First-principles data

Q: What does r²SCAN+rVV10 give for the reaction B-N + NH3 → B-NH2 + H-N of one molecule with one B-N bond in non-crystalline SiBCN with 8 atom % H (represented by Si₂₈B₂₄N₅₄C₈H₁₀) (at one 1.46 Å bond picked for a low transition state, with the attacked B bonded to 1 N and 2 C, and the leaving N to 1 B and 2 Si at angles of 98° and 130° to the bond, before the molecule comes) (remark: the glass is a bond-switching model)?
A: The Bader charge of the attacked B is 1.93 e and the Bader charge of the leaving N is -2.31 e.

Task: estimate the r²SCAN+rVV10 result for the reaction B-O + HCl → B-Cl + H-O of one molecule with one B-O bond in B/P co-doped amorphous silica (3 B and 2 P per 14 Si, Si₂₈B₆P₄O₇₅ supercell) (at one 1.35 Å bond picked as typical, with the attacked B bonded to 3 O, and the leaving O to 1 B and 1 Si at an angle of 142° to the bond, before the molecule comes) (remark: the glass is a bond-switching model).
Answer: Bader charge of the attacked B 2.43 e and Bader charge of the leaving O -1.62 e